An In atom (bonded to 5 O; to 6 O without the defect; 3.88 Å from the defect) at an O vacancy (charge +2; the missing O was bonded to 4 In; nearest metals In at 1.8 Å, In at 2.3 Å, In at 2.7 Å, In at 2.7 Å and In at 3.4 Å) in amorphous ternary oxide containing indium and zinc in a mole ratio of 1 to 1 was studied in LAK on r2SCAN geometries (remark: such values missed their lab check, which had only other elements; a learned potential made the glass; the structure isn't a minimum in HSE06; includes a lasting rearrangement of the glass), where its QCC C_Q for In-115 equals -118 MHz.

An In atom (with a share of the trapped electrons; neighbours O at 2.09, 2.18, 2.19 and 2.19 Å; nearest metal In at 2.86 Å; 2.59 Å from the defect) at interstitial H (charge -1; as a hydroxyl; nearest metals In at 2.6 Å, Zn at 2.6 Å, Ga at 3.0 Å, Ga at 3.0 Å and Ga at 3.1 Å) in low-density a-InGaZnO4 (ρ = 5.24 g/cm³) was studied in HSE06 on r2SCAN geometries (remark: such values missed their lab check, which had only other elements; a learned potential made the glass; metals trap two of the electrons, and in HSE06 such forms are almost never as stable as charge +1), where its QCC C_Q for In-115 equals 128 MHz and its ηQ equals 0.12.

Within r2SCAN meta-GGA, an In atom (bonded to 4 O and 1 H; to 4 O without the defect; 2.05 Å from the defect) at interstitial H (charge -1; as H on metal; nearest metals Zn at 1.6 Å, In at 2.0 Å, Zn at 2.8 Å, Zn at 3.5 Å and Zn at 3.6 Å) in amorphous indium gallium zinc oxide with an atomic ratio of In:Ga:Zn = 2:1:2 (remark: such values missed their lab check, which had only other elements; a learned potential made the glass; usually not the lowest form at this charge) is found to have a QCC C_Q for In-115 of 263 MHz and a ηQ of 0.27.

An In atom (bonded to 6 O; 3.73 Å from the defect) at interstitial H (charge +1; as a hydroxyl; nearest metals In at 2.6 Å, In at 2.6 Å, In at 3.0 Å, In at 3.1 Å and In at 3.2 Å) in amorphous indium gallium zinc oxide with an atomic ratio of In:Ga:Zn = 10:1:1 was studied in HSE06 on r2SCAN geometries (remark: such values missed their lab check, which had only other elements; a learned potential made the glass; includes a lasting rearrangement of the glass), where its QCC C_Q for In-115 equals 240 MHz.

An In atom (bonded to 5 O; 3.12 Å from the defect) at interstitial H (charge -1; as H on metal; nearest metals In at 1.8 Å, In at 2.0 Å, In at 3.1 Å, In at 3.4 Å and In at 3.4 Å) in amorphous In2O3 (a-In2O3) was studied in HSE06 on r2SCAN geometries (remark: such values missed their lab check, which had only other elements; a learned potential made the glass; usually not the lowest form at this charge; includes a lasting rearrangement of the glass), where its QCC C_Q for In-115 equals 248 MHz.

Within r2SCAN with semicore states, an In atom (bonded to 5 O at 2.07 to 2.33 Å) in amorphous indium gallium zinc oxide with an atomic ratio of In:Ga:Zn = 4:1:1 (defect-free, quenched sample 2) (remark: such values missed their lab check, which had only other elements; a learned potential made the glass) is found to have a QCC C_Q for In-115 of -299 MHz.

Within r2SCAN meta-GGA, an In atom (bonded to 6 O at 2.10 to 2.38 Å) in amorphous indium gallium zinc oxide with an atomic ratio of In:Ga:Zn = 2:1:1 (defect-free, quenched sample 7) (remark: such values missed their lab check, which had only other elements; a learned potential made the glass) is found to have a QCC C_Q for In-115 of -244 MHz and a ηQ of 0.52.

An In atom (bonded to 5 O at 2.08 to 2.27 Å) in amorphous indium gallium zinc oxide with an atomic ratio of In:Ga:Zn = 1:2:1 (defect-free, quenched sample 1) was studied in LAK on r2SCAN geometries (remark: such values missed their lab check, which had only other elements; a learned potential made the glass), where its QCC C_Q for In-115 equals -161 MHz.

An In atom (bonded to 5 O; to 4 O without the defect; 3.18 Å from the defect) at interstitial H (charge -1; as H on metal; nearest metals In at 1.9 Å, In at 2.3 Å, Zn at 2.6 Å, Zn at 2.9 Å and In at 3.2 Å) in amorphous ternary oxide containing indium and zinc in a mole ratio of 5 to 1 was studied in r2SCAN meta-GGA (remark: such values missed their lab check, which had only other elements; a learned potential made the glass; usually not the lowest form at this charge), where its QCC C_Q for In-115 equals 119 MHz and its ηQ equals 0.78.

Within HSE06 on r2SCAN geometries, an In atom (bonded to 6 O at 2.14 to 2.37 Å) in amorphous indium gallium zinc oxide with an atomic ratio of In:Ga:Zn = 3:1:2 (defect-free, quenched sample 5) (remark: such values missed their lab check, which had only other elements; a learned potential made the glass; the sign means little, as η is near 1) is found to have a QCC C_Q for In-115 of -194 MHz.

Within r2SCAN meta-GGA, an In atom (bonded to 6 O; 3.43 Å from the defect) at an O vacancy holding two H (charge +2; as one H on metal and a hydroxyl; the missing O was bonded to 3 In; nearest metals In at 1.8 Å, In at 2.2 Å, In at 2.3 Å, In at 3.7 Å and In at 3.7 Å) in amorphous ternary oxide containing indium and gallium in a mole ratio of 3 to 1 (remark: such values missed their lab check, which had only other elements; a learned potential made the glass) is found to have a QCC C_Q for In-115 of 175 MHz and a ηQ of 0.80.

Within r2SCAN meta-GGA, an In atom (bonded to 6 O at 2.09 to 2.43 Å) in amorphous indium gallium zinc oxide with an atomic ratio of In:Ga:Zn = 2:2:1 (defect-free, quenched sample 2) (remark: such values missed their lab check, which had only other elements; a learned potential made the glass; the sign means little, as η is near 1) is found to have a QCC C_Q for In-115 of 171 MHz and a ηQ of 0.93.